First-principles data

According to r²SCAN, Sc$_{4}$Si$_{3}$ (I$\bar{4}$3d) has a mean energy for a set of vacant lattice sites of 2.44 eV.

According to r²SCAN, Zr$_{2}$Fe$_{3}$Al (P6$_{3}$/mmc) has a mean energy for a set of vacant lattice sites of 2.82 eV.

According to r²SCAN, Mo3Al6Si4 (P63/mmc) has a mean energy for a set of vacant lattice sites of 1.03 eV.

According to r²SCAN, BaMgGa (P4/nmm) has a mean energy for a set of vacant lattice sites of 1.30 eV.